Calculated properties

compound; space group; system; method; remark; result
MnNiBi₂O₆; R3; -; r2SCAN+U; -; "energy of antiparallel relative to parallel spins with identical cell and atomic positions 20.9 meV per magnetic atom; Δ(E_AFM − EFM) per +1% volumetric strain -0.13 meV per magnetic atom; excess volume ΔV/V of the FM configuration over the antiparallel configuration -0.03 %; local moment size ratio mFM/m_AFM 1.02"
MnLiSi; P4/nmm; -; r2SCAN; the magnetic order is undecided; magnetic moment 0.00 μB per atom
W₄Ag₃O₁₃; I4/mmm; -; r2SCAN; -; formation energy -1.78 eV per atom
BaSbF₅; P4/nmm; -; PBE; -; calculated bandgap 5.06 eV
CoMn₂Ge₂; P2₁/m; -; r2SCAN; -; "mass density 7.25 g/cc; formation energy ΔEcp relative to the most competing phases 67 meV atom⁻¹; crystal binding energy relative to isolated atoms 3.93 eV per atom; DOS at EF 0.40 per eV per atom"
Pd₃FeMn₂Sb₃; Imm2; -; r2SCAN; -; "mass density 7.95 g/cc; formation energy ΔEcp relative to the most competing phases 59 meV atom⁻¹; crystal binding energy relative to isolated atoms 3.81 eV per atom; DOS at EF 0.21 per eV per atom"
Sr3Pt18Au4; R-3m; -; r2SCAN; -; volume per atom 18.5 A^3/atom
CrAgF₆; R3̄; -; r2SCAN+U; -; "mass density 4.58 g/cc; formation energy ΔEcp relative to the most competing phases 19 meV atom⁻¹"
CoZr₂P; P2₁/m; -; r2SCAN; -; "mass density 6.77 g/cc; formation energy ΔEcp relative to the most competing phases 12 meV atom⁻¹; crystal binding energy relative to isolated atoms 5.83 eV per atom; DOS at EF 0.67 per eV per atom"
OsMnSr₂O₆; I4̄; -; r2SCAN; -; formation energy -2.31 eV per atom
Li3FeN2; P1; -; r2SCAN; -; volume per atom 9.2 A^3/atom
Rh₃MnC; Pm3̄m; -; r2SCAN; -; "maximum on-site magnetic moment 4.35 μ_B; magnetic polarization J 1.00 T; abs((N_↑ − N_↓)/(N_↑ + N_↓)) at EF 0.0 %; energy of the lowest non-ferromagnetic order relative to the ferromagnetic state 46 meV per magnetic atom"
ZnCdTe₂; P4̄m2; -; HSEsol; -; formation energy -0.55 eV per atom
Re₂SnBa₃O₉; P4/mmm; -; r2SCAN; -; volume per atom 13.5 A^3/atom
Hf4Ta2O13; Ima2; -; HSE06; -; formation energy -3.33 eV per atom
Ni₂RbCsI₆; P6₃/mmc; transition: Néel; r2SCAN linear response; -; "Curie-Weiss temperature from linear response -463 K; magnon bandwidth from linear-response theory 124 meV; linear-response magnon speed 58.0 km/s"
Sc3Ti5Nb8; Pm-3m; -; r2SCAN; -; "maximum on-site magnetic moment 0.81 μ_B; magnetic polarization J 0.12 T; abs((N_↑ − N_↓)/(N_↑ + N_↓)) at EF 8 %; energy of the lowest non-ferromagnetic order relative to the ferromagnetic state 8 meV per magnetic atom"
Ge₃Te₂Se; Cm; -; r2SCAN+D4; -; volume per atom 26.5 A^3/atom
Li2Fe3O5; P-1; -; r2SCAN; -; formation energy -1.79 eV per atom
Al₄SrTe₇; Pmn2₁; -; r2SCAN+rVV10; -; calculated smallest direct gap 2.08 eV
FeCsO₂; P2₁2₁2₁; transition: Néel; r2SCAN fit to orders; -; "θCW (fit to energies of magnetic configurations) -2204 K; spin-wave bandwidth from exchange constants fitted to magnetic orderings 199 meV; spin-wave speed c from a spin model fitted to the energies of magnetic orderings 64.9 km/s"
Ir₄FeMn; P4mm; -; r2SCAN; -; magnetic moment 0.00 μB per atom
ScLiBr₄; Pmc2₁; -; DD-r2SCANH with spin-orbit coupling; -; calculated bandgap 4.58 eV
KLiBeF4; P63; -; PBE; -; volume per atom 14.3 A^3/atom
CoCu₃K₂S₄; C222; -; r2SCAN; -; "mass density 3.94 g/cc; formation energy ΔEcp relative to the most competing phases -6 meV atom⁻¹; crystal binding energy relative to isolated atoms 3.72 eV per atom; DOS at EF 0.21 per eV per atom"
VLi₄I₆F; Cm; -; r2SCAN+U+rVV10; the magnetic order is undecided; magnetic moment 0.00 μB per atom
VNaF₃; R3c; start: HSE06; DFT (HSE06); -; bandgap of the HSE06 calculation used as input to G0W0 3.46 eV
AlGaO₃; R3̄; -; r2SCAN; -; "B0 245 GPa; G 127 GPa; Young's modulus 325 GPa"
MgCsSb; P6₃/mmc; -; r2SCAN; -; formation energy -0.63 eV per atom
eitelite Na₂MgC₂O₆; -; -; HSE06; -; calculated smallest direct gap 6.73 eV
PbCs₂Se₂; C2/c; -; PBE; -; calculated smallest direct gap 1.64 eV
ZnIn2SnSb4; I-42m; -; r2SCAN+rVV10; -; "G 24 GPa; Young's modulus 63 GPa"